DFT results

luzonite Ga3AlAs4 (space group P-43m), Li on Al's site, an ordered alloy by DD-RSH-CAM (remark: not converged with the cell's size) => emission width at 300 K (electron capture at charge -1) 0.26 eV
Ge₄SeS₃ (space group P1̄), arsenic on the sulfur site (AsS), an ordered alloy, on the 2i site with 3 Ge neighbours at a mean 2.44 Å by DD-RSH-CAM (remark: may be too deep; a charge may not be stable; this method missed its lab check on levels) => emission width at 300 K (electron capture at charge 0) 0.24 eV
InAl₃As₄ (space group P4̄3m), molybdenum on the aluminum site (MoAl), an ordered alloy by HSE => emission width at 300 K (electron capture at charge +1) 0.25 eV
bromellite (beryllium oxide), platinum on the beryllium site (PtBe) by HSE => emission width at 300 K (electron capture at charge 0) 0.95 eV